Simulation summary

PBEsol gives rhombohedral RbLaSe2 (R-3m, rhombohedral) a lowest zone-center optical phonon frequency (negative if imaginary) of 66.33 cm⁻¹, a mean electronic dielectric constant ε∞ of 5.354, a directionally averaged long-wavelength refractive index of 2.314 and a birefringence (ne − no) of -0.317.
SevenNet-0 (machine-learned potential) predicts that Co3PtCu (R3m) has a lowest zone-center optical phonon frequency (negative if imaginary) of 50.85 cm⁻¹.
PET-OMat-S (machine-learned potential) gives orthorhombic CoRu2Al2 (Imm2, orthorhombic) a lowest zone-center optical phonon frequency (negative if imaginary) of 132.4 cm⁻¹.
BEEF-vdW gives Au2NiSn (P4/nmm) a lowest zone-center optical phonon frequency (negative if imaginary) of 25.53 cm⁻¹.
PET-MAD-S 1.6 (machine-learned potential) gives rhombohedral Na2BaBe2F8 (R-3m, rhombohedral) a lowest zone-center optical phonon frequency (negative if imaginary) of -136.2 cm⁻¹.
LDA gives tetragonal Ti2Au2AlTl (P-4m2, tetragonal) a lowest zone-center optical phonon frequency (negative if imaginary) of 79.64 cm⁻¹.
MACE-MPA-0 (machine-learned potential) gives monoclinic ordered Sc0.5In0.5N (Cm, monoclinic) a lowest zone-center optical phonon frequency (negative if imaginary) of 99.05 cm⁻¹.
EAM (force field) predicts that orthorhombic Mo5Ag3 (Cmm2, orthorhombic) has a lowest zone-center optical phonon frequency (negative if imaginary) of 11.69 cm⁻¹.
rVV10 gives Si2H2Cl4 (P21/c) (at 3 GPa) a lowest zone-center optical phonon frequency (negative if imaginary) of 53.26 cm⁻¹.
PET-MAD-S 1.6+D3(BJ) (machine-learned potential) predicts that BaScLiTe3 (P21/m) has a lowest zone-center optical phonon frequency (negative if imaginary) of 36.15 cm⁻¹.
SevenNet-0 (machine-learned potential) predicts that monoclinic Sr2Bi2O7 (C2/m, monoclinic) has a lowest zone-center optical phonon frequency (negative if imaginary) of 30.45 cm⁻¹.
SevenNet-0 (machine-learned potential) predicts that monoclinic ordered In0.625Ga0.375Sb (C2/m, monoclinic) has a lowest zone-center optical phonon frequency (negative if imaginary) of 30.46 cm⁻¹.
HSE06 gives tetragonal Ti2Cu2WRu3 (P4mm, tetragonal) a lowest zone-center optical phonon frequency (negative if imaginary) of 84.56 cm⁻¹.
PBEsol predicts that tetragonal VCo3 (I4/mmm, tetragonal) has a lowest zone-center optical phonon frequency (negative if imaginary) of 205.7 cm⁻¹.
MACE-MPA-0 (machine-learned potential) gives tetragonal Rb2MnI4 (I4/mmm, tetragonal) (remark: not the ground state) a lowest zone-center optical phonon frequency (negative if imaginary) of 26.06 cm⁻¹.
PET-OMat-S (machine-learned potential) gives monoclinic SrPtP6 (C2/m, monoclinic) a lowest zone-center optical phonon frequency (negative if imaginary) of 55.26 cm⁻¹.
HSE06+D3(BJ) gives C8H8Br4 (P21/c) (at 1.5 GPa) a lowest zone-center optical phonon frequency (negative if imaginary) of 34.61 cm⁻¹.
MACE-MPA-0 (machine-learned potential) gives monoclinic AgCo2Cu2Al5 (C2/m, monoclinic) a lowest zone-center optical phonon frequency (negative if imaginary) of 84.89 cm⁻¹.
PBEsol+D3 gives SrGeF (R-3m) a lowest zone-center optical phonon frequency (negative if imaginary) of 91.30 cm⁻¹.
MACE-MPA-0 (machine-learned potential) gives monoclinic Pt4CoRuCu8 (P2/m, monoclinic) a lowest zone-center optical phonon frequency (negative if imaginary) of 37.02 cm⁻¹.
optB86b-vdW predicts that orthorhombic CO2 (Cmce, orthorhombic) (at 0.5 GPa) has a lowest zone-center optical phonon frequency (negative if imaginary) of 69.34 cm⁻¹.
rVV10 gives triclinic C4H5N3Se (P-1, triclinic) (at 4.5 GPa) a lowest zone-center optical phonon frequency (negative if imaginary) of 57.79 cm⁻¹.
SevenNet-l3i5 (machine-learned potential) predicts that monoclinic ordered Ba0.25Sr0.75AuPb (C2/m, monoclinic) has a lowest zone-center optical phonon frequency (negative if imaginary) of 26.75 cm⁻¹.
PET-MAD-S 1.6 (machine-learned potential) predicts that YZnIn (Imm2) has a lowest zone-center optical phonon frequency (negative if imaginary) of 51.57 cm⁻¹.